Computed values

Formula; Case; Method; Remark; Result
zinc(II) oxide; Ag_Zn–V_O complex, charge -1, atom: Zn with 3 O at 2.00 to 2.02 Å and 1 Ag at 2.55 Å, 1.8 Å from the defect; r²SCAN; -; "QTAIM atomic charge of Zn in the ground state 1.00 e; Zn Bader charge variation ΔQ with respect to the perfect lattice -0.27 e"
pristine am-InGaZnO4 surface; "surface Zn atom (bonded to 3 O, and to Cl of the adsorbate; 1.6 Å below the adsorbate-free surface's top heavy atom) beside intact adsorbed AlMe2Cl, coverage 0.86 per nm²"; r2SCAN on r2SCAN+rVV10 geometries; "one small patch, and a learned potential made the glass; at best metastable, as a reacted form is lower"; "atoms-in-molecules (AIM) charge on Zn in the ground state 1.28 e; Zn Bader charge (core-hole state, incl. hole charge) 1.86 e"